Calculated properties

rev-vdW-DF2 predicts that 2L WS2 (3R, AbA/BcB) (strain: +2% biaxial, stacking order: bottom → top, anions: uppercase) (remark: not checked against measurements) has a VBM relative to the vacuum level above of -5.461 eV and a CBM vs. vacuum (top surface) of -4.472 eV.

r2SCAN+rVV10 gives a 5-layer stack of BN in Ab Bc Ab Ba Ab stacking (sites lettered from the bottom, anions in capitals) (remark: not checked against measurements) an E_VBM relative to the top-surface vacuum level, at k = Γ + 0.93(K − Γ) of -6.091 eV, a contribution of layer 1 from the bottom to the valence band maximum of 1 %, a contribution of layer 2 from the bottom to the valence band maximum of 2 %, a contribution of layer 3 from the bottom to the valence band maximum of 21 %, a contribution of layer 4 from the bottom to the valence band maximum of 43 % and a contribution of layer 5 from the bottom to the valence band maximum of 33 %.

HSE06 on r2SCAN+rVV10 geometries predicts that a 5-layer stack of WSe2 in AbA BcB CaC BcB CaC stacking (stacking written from the bottom layer up, anion sites capitalized) (remark: not checked against measurements) has a zone-center VBM energy with the top-side vacuum level set to zero of -5.264 eV, a contribution of layer 1 from the bottom to the valence band maximum of 3 %, a contribution of layer 2 from the bottom to the valence band maximum of 22 %, a contribution of layer 3 from the bottom to the valence band maximum of 41 %, a contribution of layer 4 from the bottom to the valence band maximum of 27 % and a contribution of layer 5 from the bottom to the valence band maximum of 6 %.

r2SCAN+rVV10 predicts that a 5-monolayer-thick MoS2 film stacked AbA/BcB/AbA/BcB/AbA (stacking written from the bottom layer up, anion sites capitalized) (remark: not checked against measurements) has a zone-center VBM energy with the top-side vacuum level set to zero of -5.486 eV, a contribution of layer 1 from the bottom to the valence band maximum of 6 %, a contribution of layer 2 from the bottom to the valence band maximum of 27 %, a contribution of layer 3 from the bottom to the valence band maximum of 35 %, a contribution of layer 4 from the bottom to the valence band maximum of 27 % and a contribution of layer 5 from the bottom to the valence band maximum of 6 %.

rev-vdW-DF2 gives a bilayer of α-In2Se3 (fourfold side up) on α-In2Se3 (fourfold side down) in AbBcA BaCcB stacking (at +2% biaxial strain, sites lettered from the bottom, anions in capitals) (remark: not checked against measurements) a VBM relative to the vacuum level above of -5.251 eV and a CBM vs. vacuum (top surface) of -4.956 eV.